Calculated properties

formula, system, method, remark, result
a-HfO2 between two TiN(001) contacts (5.2 extra O/nm²), "F on O's site (1.9 Å into the amorphous HfO2 from the electrode's outer plane; nearest its centre are F at 0.0 Å, Ti at 1.9 Å and Hf at 2.6 Å) in a stack", PBEsol on r2SCAN geometries, "atoms' shifts narrowly missed their lab check; one small model of the interface; the stack has a lower, rebuilt form", "Ti 2p ΔBE due to the defect (initial state, single atom, r = 1.9 Å from the defect centre) 0.55 eV; Hf 4f ΔBE due to the defect (initial state, single atom, r = 2.6 Å from the defect centre) 0.12 eV; O 1s ΔBE due to the defect (initial state, single atom, r = 2.7 Å from the defect centre) 0.10 eV; O 1s ΔBE due to the defect (initial state, single atom, r = 2.8 Å from the defect centre) 0.12 eV; N 1s ΔBE due to the defect (initial state, single atom, r = 2.8 Å from the defect centre) 0.11 eV; defect-induced N 1s core-level binding energy shift (initial-state approximation, mean of 2 atoms at 2.9 Å from the defect centre) 0.10 eV"
amorphous HfO2/amorphous SiO2 stack sandwiched between TiN(001) electrodes with 1.7 additional oxygen atoms/nm², "interstitial O (2.0 Å into the amorphous SiO2 from the electrode's outer plane; nearest its centre are O at 0.0 Å, Ti at 1.7 Å and Si at 1.8 Å) in a stack", PBEsol on r2SCAN geometries, atoms' shifts narrowly missed their lab check; one small model of the interface, "Ti 2p ΔBE due to the defect (initial state, single atom, r = 1.7 Å from the defect centre) -0.02 eV; Si 2p ΔBE due to the defect (initial state, single atom, r = 1.8 Å from the defect centre) -0.62 eV; initial-state ΔBE(O 1s) due to the defect (avg. of 2 atoms, lower ΔBE of 2 site types 2.4 Å from defect center) -1.08 eV; initial-state contribution to the defect-induced O 1s binding-energy shift ΔE_B of an individual atom 2.4 Å from the defect center (algebraically higher of 2 distinct shifts at that distance) -1.00 eV; N 1s ΔBE due to the defect (initial state, single atom, r = 2.8 Å from the defect centre) -0.21 eV; N 1s ΔBE due to the defect (initial state, single atom, r = 2.9 Å from the defect centre) -0.20 eV"